First-principles data

Hf3In5 in Pmmm, no. 47 was studied in WC, where its average DOS within approximately ±0.2 eV of the Fermi level equals 0.494 states/eV per atom.

BaHgGe in P6_3/mmc, no. 194 was studied in HSE06 (remark: doubtful: it includes the strain energy of another functional's geometry), where its E_form equals -0.6 eV/atom.

Au2Ge3 in P6_3/mmc, no. 194 was studied in HSEsol, where its volume per atom equals 19 Å³ per atom.

SrAg3 in P6_3/mmc, no. 194 was studied in PBEsol (remark: without LO-TO splitting), where its top zone-centre optical mode equals 159 cm-1.

Within r2SCAN0, AgGaTe2 in I-42d, no. 122 (biaxially strained by +0.5% in the (001) plane) is found to have a calculated VBM–CBM gap of 2.0 eV. As measured, unstrained AgGaTe2 (chalcopyrite, I-42d) has a band gap of 1.32 eV (300 K).

Pb4H6Cl10Si4 in P-1, no. 2 (P = 3 GPa) was studied in HISS, where its calculated VBM–CBM gap equals 2.7 eV.

Within r2SCAN+SOC, RhCuZn4 in C2/m is found to have an average DOS within approximately ±0.2 eV of the Fermi level of 0.323 states/eV per atom.

CuCdAlS3 in Cm, no. 8 was studied in MN15-L, where its calculated VBM–CBM gap equals 1.3 eV.